iridium oxide (IrO2) (P42/mnm), I at a vacancy trap on the O sublattice / PBEsol on rescaled r2SCAN geometries (remark: not checked against measurements; the small cell strains the interstitial, raising its energy) / log₁₀ c_v for 50% I trapping at 100 °C (c_v in vacancies per host atom) -62.4 / log₁₀ c_v for 50% I trapping at 400 °C (c_v in vacancies per host atom) -34.6 / log₁₀ c_v for 50% I trapping at 800 °C (c_v in vacancies per host atom) -21.8